{"formula": "tetragonal Nb-W-Al compound Nb3W2Al", "sg": "No. 123", "case": "in the unit cell of V3W2Al", "xc": "r2SCAN+SOC", "density of states within about 0.2 eV of the Fermi level [states/eV per atom]": 0.533}
{"formula": "trigonal titanium tantalum gallium carbide (TiTaGaC)", "sg": "No. 164", "case": "+3% (0001) biaxial strain", "xc": "LDA", "density of states within about 0.2 eV of the Fermi level [states/eV per atom]": 0.329, "energy relative to the unstrained cell [meV/atom]": 25.94, "mean in-plane stress, positive in tension [GPa]": 10.15}
{"formula": "Cu3InSb", "sg": "P-6m2", "xc": "PBEsol", "density of states within about 0.2 eV of the Fermi level [states/eV per atom]": 0.399}
{"formula": "Nb2AlSiGe", "sg": "Imm2", "xc": "PBEsol", "density of states within about 0.2 eV of the Fermi level [states/eV per atom]": 0.458, "shear modulus (Hill average) [GPa]": 85.12, "Young's modulus (Hill average) [GPa]": 217.0, "Poisson's ratio (Hill average)": 0.275, "longitudinal speed of sound in a polycrystal [km/s]": 6.424, "transverse speed of sound in a polycrystal [km/s]": 3.581}
{"formula": "cubic cobalt digermanide (CoGe2)", "sg": "No. 225", "case": "in the unit cell of CoSi2", "xc": "SCAN+rVV10", "density of states within about 0.2 eV of the Fermi level [states/eV per atom]": 0.365, "mean Fermi velocity [10⁵ m/s]": 7.558, "largest spin moment on one atom [μB]": 0.000}
{"formula": "Fe4HfSi3", "sg": "P4/mmm", "xc": "r2SCAN", "density of states within about 0.2 eV of the Fermi level [states/eV per atom]": 0.282}
{"formula": "orthorhombic lanthanum gold zinc germanide (LaAuZn2Ge)", "sg": "No. 44", "xc": "PBEsol+SOC", "density of states within about 0.2 eV of the Fermi level [states/eV per atom]": 0.355}
{"formula": "NbMo2Se2Te4", "sg": "P3m1", "xc": "r2SCAN+rVV10", "density of states within about 0.2 eV of the Fermi level [states/eV per atom]": 0.494}
{"formula": "tetragonal V-Nb-W compound VNb2W3", "sg": "No. 123", "xc": "PBEsol", "density of states within about 0.2 eV of the Fermi level [states/eV per atom]": 0.706}
{"formula": "cubic tantalum nickel silicide (TaNiSi)", "sg": "No. 216", "case": "+2% biaxial strain in (001), no Poisson relaxation", "xc": "TM", "density of states within about 0.2 eV of the Fermi level [states/eV per atom]": 0.732, "mean Fermi velocity [10⁵ m/s]": 3.790, "energy relative to the unstrained cell [meV/atom]": 15.32, "mean in-plane stress, positive in tension [GPa]": 8.439}
{"formula": "NbRuRhAl", "sg": "I-4m2", "case": "on the lattice of NbRuNiAl", "xc": "LDA", "density of states within about 0.2 eV of the Fermi level [states/eV per atom]": 0.355, "mean Fermi velocity [10⁵ m/s]": 5.743}
{"formula": "orthorhombic gold difluoride (AuF2)", "sg": "No. 64", "case": "under uniaxial strain of +2% in the [001] direction", "xc": "r2SCAN+D4", "density of states within about 0.2 eV of the Fermi level [states/eV per atom]": 0.450, "energy relative to the unstrained cell [meV/atom]": 0.266, "uniaxial stress, positive in tension [GPa]": 0.418}
{"formula": "tetragonal Ti-Nb-Cu compound TiNbCu", "sg": "No. 129", "xc": "r2SCAN", "density of states within about 0.2 eV of the Fermi level [states/eV per atom]": 0.874, "Drude plasma energy (mean over directions) [eV]": 5.231, "Drude plasma energy (in the basal plane) [eV]": 5.847, "Drude plasma energy (along c) [eV]": 3.704, "resistivity times mean free path, ρλ (mean over directions) [10⁻¹⁶ Ω m²]": 7.850, "resistivity times mean free path, ρλ (in the basal plane) [10⁻¹⁶ Ω m²]": 6.266}
{"formula": "cubic Ta-Ru-Rh-Ga compound TaRuRhGa", "sg": "No. 216", "case": "in the unit cell of ZrRuRhGa", "xc": "r2SCAN", "density of states within about 0.2 eV of the Fermi level [states/eV per atom]": 0.952, "mean Fermi velocity [10⁵ m/s]": 2.341}
{"formula": "cubic Nb-Ru compound Nb3Ru", "sg": "No. 225", "xc": "PBEsol", "density of states within about 0.2 eV of the Fermi level [states/eV per atom]": 0.567, "mean Fermi velocity [10⁵ m/s]": 5.317, "Drude plasma energy (mean over directions) [eV]": 5.937, "resistivity times mean free path, ρλ (mean over directions) [10⁻¹⁶ Ω m²]": 9.543}
{"formula": "rhombohedral hafnium platinum sulfide (HfPtS2)", "sg": "No. 166", "xc": "r2SCAN", "density of states within about 0.2 eV of the Fermi level [states/eV per atom]": 0.563, "mean Fermi velocity [10⁵ m/s]": 3.246, "Drude plasma energy (mean over directions) [eV]": 3.248, "Drude plasma energy (in the basal plane) [eV]": 2.991, "Drude plasma energy (along c) [eV]": 3.708, "resistivity times mean free path, ρλ (mean over directions) [10⁻¹⁶ Ω m²]": 19.12}